Calculated properties

Within r2SCAN ΔSCF on HSE06 geometries, a C atom (bonded to 1 H at 1.11 Å and 3 Si at 1.82 to 1.86 Å; bonded to the added H; 1.4 Å into the 4H-SiC from the interface at the Si face (0001) of 4H-SiC) at a regular C-C bond with added H (charge 0; spin moment 1 μB; 1.0 Å into the 4H-SiC from the interface at the Si face (0001) of 4H-SiC) in a stack of SiO2 on the polar faces of 4H-SiC (model 4) (remark: atoms' shifts narrowly missed their lab check; one small model of the interface; the mean of any spin-split line; the passivant doesn't stay bonded at the defect; the named bond stays whole, and another breaks) is found to have a C 1s BE shift (reference: mean peak position inside defect-free 4H-SiC) of -0.34 eV.

an unsupported (210) nanosheet of 16 cation layers taken from cubic rock-salt MgO (Fm-3m) (2×1 in-plane cell, uptake of 2 H2O per face per 39 Å²) was studied in r2SCAN+rVV10 (remark: not checked against measurements), where its separation of cation layers 1 and 2 (layer 1 outermost, mean of the two faces) equals 0.713 Å, its separation of cation layers 2 and 3 (layer 1 outermost, mean of the two faces) equals 1.076 Å, its separation of cation layers 3 and 4 (layer 1 outermost, mean of the two faces) equals 0.920 Å, its separation of cation layers 4 and 5 (layer 1 outermost, mean of the two faces) equals 0.925 Å, its separation of cation layers 5 and 6 (layer 1 outermost, mean of the two faces) equals 0.938 Å and its separation of cation layers 6 and 7 (layer 1 outermost, mean of the two faces) equals 0.943 Å.

Within B3LYP-D4/C-PCM, the first intermediate in the aqueous cleavage of the Sn-O bond of Sn(CH3)(OH)2-OSn(OH)2CH3 (a cluster model of a tin-oxo resist) by HF2⁻ with NH4⁺ (3 further explicit waters, etchant at 1 mol/L, its parts already together, a path on which the metal first binds the new group; at this point: with the bond whole and a new group other than water on the metal) is found to have an internuclear distance of the scissile Sn–O bond to the leaving group of 1.995 Å, a d(Sn–F) of the new bond of 2.064 Å and an angle between the newly formed bond and the leaving-group bond of 92 deg.

Within optB88-vdW//rev-vdW-DF2, OSiO(a) → SiO(a) + O(a) on the Ir(211) facet (remark: not checked against measurements) is found to have a ΔE_rxn (species adsorbed separately) of -0.12 eV.

oxygen interstitial in low-density a-InGaZnO4 with a density of 5.53 g cm⁻³ (at a site where it rests at charge 0 as a peroxide ion, with O bonded to Zn at 1.89 Å, In at 2.10 Å, and O bonded to Ga at 1.88 Å, Zn at 2.13 Å, Fermi level at the conduction band minimum, against ½O2) was studied in HISS (remark: a learned potential made the glass; not checked against measurements, and a related check on crystals missed; one site in one model), where its formation energy at charge 0 equals 0.89 eV.

the gas-phase reaction AsH2(tBu) + HF → AsH2F + isobutane was studied in CCSD(T)//PBE0-D3(BJ) (remark: not checked against measurements; the barrier from the reactants' complex may be much higher), where its enthalpy of activation at 298 K (one step, relative to separated reactants) equals 242.7 kJ mol⁻¹.

An S atom (in F3S, which has no bond to the surface; bonded to 3 F) of reacted SF6 (split into F3S (with no bond to the surface) and 3 × F (on Cu)) on pristine Cu(111) (at a coverage of 1.14/nm²) was studied in r2SCAN on r2SCAN+rVV10 geometries (remark: other products may be lower; a charge-transfer final state, so the main line may lie higher), where its Bader charge of S with the core hole (hole charge included) equals 1.97 e and its ΔN_Bader of the adsorbate (core-hole state minus ground state, overestimates charge transfer) equals 0.94.

cubic SiC (space group #216) (under uniaxial tension along [100], all other stress components relaxed) was studied in r2SCAN, where its lateral strain in the [010] direction at 15% elongation equals -2.1 %, its lateral strain in the [010] direction at 17.5% elongation equals -2.3 %, its lateral strain in the [010] direction at 20% elongation equals -2.3 %, its lateral strain in the [010] direction at 22.5% elongation equals -2.2 %, its lateral strain in the [010] direction at 25% elongation equals -2.1 % and its lateral strain in the [010] direction at 27.5% elongation equals -1.8 %.

Within LAK on r2SCAN geometries, an O atom (bonded to 2 In and 1 Zn at 1.97 to 2.15 Å) in amorphous In-Ga-Zn oxide (In:Ga:Zn = 2:2:1) (defect-free, quenched sample 3) (remark: such values missed their lab check; a learned potential made the glass) is found to have a C_Q(¹⁷O) of 3.85 MHz.

An In atom (bonded to 6 O at 2.12 to 2.43 Å) in amorphous In-Ga-Zn oxide (In:Ga:Zn = 2:3:1) (defect-free, quenched sample 1) was studied in r2SCAN with semicore states (remark: such values missed their lab check, which had only other elements; a learned potential made the glass), where its C_Q(¹¹⁵In) equals 121 MHz.

Ni adatom on a free-standing 1T-TiS2 monolayer containing a single top-layer S vacancy was studied in rev-vdW-DF2 on r2SCAN+rVV10 geometries (remark: the same calculation in r2SCAN+rVV10 missed its lab check), where its E_sheet + E_free atom − E_sheet+atom at the most stable site equals 4.84 eV, its energy of the transition state for crossing the sheet, with the free atom as zero equals -3.17 eV, its energy at the global minimum site vs. adatom on the pristine sheet equals -0.06 eV and its transition-state energy for passing through the sheet, relative to an adatom on the pristine sheet equals 1.60 eV.

the reaction CH3NH2* → CH3* + NH2* on Si-terminated tetragonal WSi2(112) was studied in rev-vdW-DF2 (remark: not checked against measurements), where its ΔE_rxn (species adsorbed separately) equals -1.26 eV.

Within TASK on r2SCAN+rVV10 geometries, a wurtzite-phase Al0.67Sc0.33N (0001) layer between two grounded Ru (0001) contacts (8 cation monolayers, zigzag-chain minority-cation order, hcp Ru epitaxially strained to the film, abrupt interfaces, single-domain state) (remark: the same calculation in HSE06 missed its lab check) is found to have an electron injection barrier at the electrode from which the polarization points away of 1.85 eV, an EC − EF at the interface that the polarisation points towards of 2.14 eV, a p-type Schottky barrier with polarisation pointing away from the interface of 2.14 eV and a Φp (P pointing toward the interface) of 1.84 eV.

Within HSE06, Fe on Si's site in alpha-quartz SiO2 (space group P3221) (in its lowest form at each charge) (remark: the supercell may bias an open shell's anisotropy; not checked against measurements) is found to have a lowest principal value of the elastic dipole tensor for q = -1, EF = E_VBM (positive = expansive) of 0.6 eV, an intermediate principal double-force moment of the defect (elastic dipole, positive = expansive), charge -1, Fermi level at the top of the valence band of 1.7 eV and a maximum principal elastic dipole, charge -1, EF − E_VBM = 0 (positive for expansion) of 6.2 eV.

Within LAK on r2SCAN geometries, an O atom (neighbours Ga at 1.90 Å (which has 4 O), Ga at 2.00 Å (4 O), Ga at 2.12 Å (4 O), Ga at 2.14 Å (5 O); 2.28 Å from the defect) at an O vacancy (charge 0; the missing O was bonded to 3 Ga; nearest metals Ga at 1.5 Å, Ga at 1.7 Å, Ga at 2.0 Å, Ga at 2.8 Å and Ga at 3.1 Å) in amorphous-phase Ga2O3 (remark: such values missed their lab check; a learned potential made the glass) is found to have a C_Q(¹⁷O) of -3.60 MHz and an asymmetry parameter η of the electric field gradient tensor of 0.23.

Li on Sn's site in α-SnO (space group P4/nmm) was studied in HSE06, where its dNN(Li–O) at q = -1 equals 2.01 Å and its Li off-site displacement, q = -1 equals 0.70 Å.

P21/c ZrO2 co-doped with 6.25% Gd and 3.12% Ce on the cation sublattice, charge-compensated by vacancies on 1.56% of O sites (unstressed, disorder represented by a single Zr29Gd2CeO63 quasirandom cell) was studied in r2SCAN+rVV10 (remark: not checked against measurements), where its average high-frequency dielectric constant ε∞ equals 4.90.

The reaction 2 Sb (top layer) → Sb2(g) + a dimer vacancy (desorption of a group V dimer) at the two atoms of one dimer (bare Sb and bare Sb) on clean Si(001)-2×1, strained by −3.0% in its plane, with its top layer of Sb (2.22 nm² cell) was studied in rev-vdW-DF2//r2SCAN+rVV10 (remark: not checked against measurements; for the first to leave a perfect terrace), where its reaction energy with products at infinite separation equals 3.07 eV, its ΔEr to the adsorbed product state, prior to desorption equals 2.24 eV and its product desorption energy equals 0.83 eV.

the elementary step *Ir(CH2CHCH2)2 + *H → *Ir(CH2CHCH2) + *CH3CHCH2 on the Si-terminated (011) surface of IrSi (b < a < c setting) was studied in rev-vdW-DF2 (remark: this method puts whole depositions too far uphill), where its ΔE_rxn (species adsorbed separately) equals -0.41 eV.

Within r2SCAN on r2SCAN+rVV10 geometries, a free-standing (001) film of 6 cation layers cut from tetragonal (P42/nmc) ZrO2 (indexed on a 3.6 × 3.6 × 5.2 Å cell, at +1.5% biaxial strain, bare) (remark: not checked against measurements; it may have no barrier to the lower form; only metastable) is found to have a γ_surf (mean of both faces, relative to the equally strained crystal) of 1.35 J/m^2, a formation energy from unstrained monoclinic (P21/c) bulk of 474.3 meV per cation and an abs. face-to-face vacuum-level offset of 0.00 eV.

Within LAK + defect scattering theory, interstitial C in TiSi (space group Pnma) (remark: not checked against measurements; only the initial slope, as a whole at.% may add far less; another form has nearly the same energy) is found to have a direction-averaged residual resistivity per atomic percent in the dilute limit of 34.8 μΩ cm per at.%.

Within ωB97M-V//ωB97X-D3(BJ), F atom elimination from BF2Br upon gas-phase electron capture to leave the BFBr⁻ anion (remark: not checked against measurements) is found to have a thermochemical reaction threshold ΔE(0 K) of 5.48 eV.

The V_Ti–F complex in orthorhombic TiSi2 (space group #70) (1 Si and 1 Ti around the F atom, energy to form the vacancy counted, F2 gas as the F source, removed Ti placed in a pure Ti reservoir) was studied in RPBE on rescaled r2SCAN geometries (remark: not checked against measurements), where its dissolution energy neglecting zero-point vibrations equals 2.36 eV and its energy of solution corrected for zero-point vibrations using r2SCAN frequencies equals 2.39 eV.

Within HSE06 (relaxed in HSE06), N on O's site in amorphous In-Ga-Zn oxide (In:Ga:Zn = 5:1:6) (at an O site originally bonded to Zn at 1.97 Å, In at 2.05 Å, In at 2.12 Å, Zn at 2.33 Å) (remark: a learned potential made the glass; not checked against measurements, and a related check on crystals missed; one site in one model) is found to have an O-vacancy filling reaction energy vs. ½N2 (q_empty = 0, q_filled = -1, EF at CBM, favorable below zero) of 1.03 eV and an O-vacancy filling reaction energy vs. ½N2 (q_empty = +2, q_filled = -1, EF at CBM, favorable below zero) of 1.20 eV.

gaseous Mo(OAc)2 (name: bis(acetato)molybdenum) was studied in B2GP-PLYP-D3(BJ)//ωB97X-D3(BJ) (remark: not checked against measurements; spin-contaminated), where its vertical electron affinity equals 0.01 eV.

gaseous HfCl(OH)2 (name: chlorodihydroxohafnium) was studied in CCSD(T)//ωB97X-D3(BJ) (remark: not checked against measurements), where its IE_v equals 7.11 eV, its adiabatic ionisation energy equals 6.91 eV, its vertical electron affinity equals 0.72 eV, its EA_ad equals 0.86 eV and its vertical detachment energy of the anion equals 1.38 eV.

CH3CH2CH3 adsorbed on the Co/Si-terminated CoSi(100) surface was studied in detailed balance with unit sticking on r2SCAN+rVV10//rev-vdW-DF2 (remark: the same calculation in rev-vdW-DF2 missed its lab check on binding energies; the slab's lower magnetic state isn't used), where its desorption rate constant at 200 °C, log10(k/s⁻¹) equals 9.7, its desorption rate constant at 300 °C, log10(k/s⁻¹) equals 10.6 and its desorption rate constant at 400 °C, log10(k/s⁻¹) equals 11.2.

Within LDA on rescaled PBEsol geometries, the (100) cubic TiN surface (space group #225) (non-reconstructed) (remark: not checked against measurements) is found to have an electron work function of 3.29 eV. When TiN (Fm-3m) is measured, the work function is 3.9 eV (device electrode).

the gas-phase reaction TiEtCl3 → TiHCl3 + C2H4 was studied in transition-state theory on PBE0-D3(BJ) (remark: not checked against measurements; the saddle lies below the separated products), where its log10(k∞/s⁻¹) at 200 °C equals -3.6, its log10(k∞/s⁻¹) at 300 °C equals -0.7 and its log10(k∞/s⁻¹) at 400 °C equals 1.4.

polar orthorhombic HfO2 (space group 29) with cation-site Al at 6.25% and compensating O vacancies on 1.56% of the O sublattice ((001) film, εxx = εyy = -2%, single SQS cell (Hf30Al2O63)) was studied in LDA (remark: not checked against measurements), where its a-axis lattice parameter equals 5.063 Å, its unit-cell parameter b equals 4.859 Å and its unit-cell edge c equals 5.054 Å.

Within PBE0-D3(BJ), the gas-phase reaction AlCl2(OMe) → AlHCl2 + HCHO is found to have an imaginary frequency of the transition state (absolute value) of 388 cm^-1, a TS C-H bond distance (cleaving bond) of 2.126 Å, a TS Al-O bond distance (cleaving bond) of 1.933 Å and a forming Al-H bond length in the transition state of 1.630 Å.

an O vacancy in the near-interface region of crystalline monoclinic HfO2(001) on amorphous SiO2 (2.2 Å into the amorphous SiO2 from interface 1, total charge 0, reaction: among the atoms of Si-Si + HF, a step that breaks Hf-F, O-Si, Si-F, Si-O and Si-H and forms Si-H and Si-F) was studied in r2SCAN (remark: one path at one site in one model; not checked against measurements), where its reaction energy, ΔE equals 1.80 eV.